DFT results

Calculations on GaBe2CuSe4 [I-4] (element: Be, site: Be2) with the Bethe-Salpeter equation for an X-ray absorption spectrum (on r2SCAN's bands) (remark: at one of Be's 2 sites) yield a BSE-calculated cross-section σ at the first peak of the beryllium K-edge NEXAFS spectrum of 7.80 Mb.